a-SiO₂ (4.1 OH/nm²), reaction O-H* + MoO2Cl2 → O-MoO2Cl* + HCl at a full inhibitor layer of pinacolborane (bound by HBpin + H* → BC6H12O2* + H2; 2.8 per nm²), simulation cell cross-section 1.45 nm² by rev-vdW-DF2//r2SCAN+rVV10 (remark: not checked against measurements; one patch of a glass that a learned potential made; the reference layer relaxed to a lower form; the slab has a lower form) => transition-state energy (relative to the separated reactants) 1.48 eV, activation barrier (from the adsorbed state) 1.86 eV, reaction energy (from the separated reactants to the adsorbed products) 1.35 eV, reaction energy (from the separated reactants to the separated products) 1.19 eV